{"formula": "non-crystalline InGaZnO₄ formed by cooling at 270 kelvin per picosecond", "case": "Ga atom (bonded to 6 O; 3.53 Å from the defect) at an O vacancy holding one H (charge -1; as H on metal; the missing O was bonded to 2 In and 2 Zn; nearest metals Zn at 1.7 Å, Zn at 1.9 Å, In at 2.7 Å, In at 2.7 Å and Ga at 3.2 Å)", "xc": "HSE06 on r²SCAN geometries", "remark": "such values missed their lab check; a learned potential made the glass; metals trap two of the electrons, and in HSE06 such forms are almost never as stable as charge +1; includes a lasting rearrangement of the glass; the sign means little, as η is near 1", "quadrupole coupling C_Q of ⁷¹Ga [MHz]": -4.1}
{"formula": "amorphous mixed oxide of indium, gallium and zinc in the atomic proportions 1:3:2", "case": "Ga atom (bonded to 6 O; 2.57 Å from the defect) at interstitial H (charge +1; as a hydroxyl; nearest metals Zn at 2.4 Å, Zn at 2.5 Å, Ga at 2.6 Å, Zn at 2.7 Å and In at 2.7 Å)", "xc": "r²SCAN", "remark": "such values missed their lab check; a learned potential made the glass", "quadrupole coupling C_Q of ⁷¹Ga [MHz]": 26.2, "field-gradient asymmetry η": 0.32}
{"formula": "amorphous Ga₂O₃", "case": "Ga atom (bonded to 4 O; to 5 O without the defect; 3.21 Å from the defect) at an O vacancy (charge 0; the missing O was bonded to 3 Ga; nearest metals Ga at 1.7 Å, Ga at 1.9 Å, Ga at 3.1 Å, Ga at 3.2 Å and Ga at 3.7 Å)", "xc": "LAK on r²SCAN geometries", "remark": "such values missed their lab check; a learned potential made the glass; includes a lasting rearrangement of the glass", "quadrupole coupling C_Q of ⁷¹Ga [MHz]": -15.8}